Cs2 S3 Te1 Y2 (space group No. 156) was studied in DFT (PBEsol), where its effective mass of electrons equals 0.48 m_e.
Al3 As5 In3 Sb1 (space group No. 8) was studied in DFT (PBEsol), where its effective mass of electrons equals 0.04 m_e.